DFT results

PET-OMat-S (machine-learned potential) predicts that ordered Si₀.₅Ge₀.₅ in P3m1 has a volume of 22.0 Å³/atom. MACE-MPA-0 (machine-learned potential) predicts that Sr₂YInSe₅ (strontium yttrium indium selenide) in Cmc2₁ has a shear modulus (Hill average) of 20.11 GPa, a Young's modulus (Hill average) of 50.67 GPa, a Poisson's ratio (Hill average) of 0.260, a longitudinal speed of sound in a polycrystal of 3.514 km/s, a transverse speed of sound in a polycrystal of 2.002 km/s and an elastic Debye temperature of 217.0 K. GLLB-SC predicts that HgGa2S4 in Aem2 has a mean electron effective mass of 0.22 m_e. PBEsol gives Sr₂ZrPbO₆ (strontium zirconium lead oxide) in P4/m (fixed Sr₂ZrSnO₆ cell) a mean electron effective mass of 0.34 m_e. LDA gives MoNi intermetallic in R3̄m a density of states within about 0.2 eV of the Fermi level of 1.173 states/eV per atom and a mean Fermi velocity of 4.304 10⁵ m/s. rev-vdW-DF2 predicts that Ni₂OSBr₂ in Pmm2 has a lattice constant a of 3.300 Å, a lattice constant b of 4.270 Å, a lattice constant c of 7.874 Å, a density of 4.867 g/cm³ and a mean distance to the nearest neighbour of 2.213 Å. HSE06 gives GeC₂O₆ in C2 a calculated smallest direct gap of 6.629 eV. vdW-DF-cx predicts that CsAgF3 in I4/mcm (+2.4% biaxial strain in the (001) plane, other dimensions held) has a calculated band gap of 0.00 eV.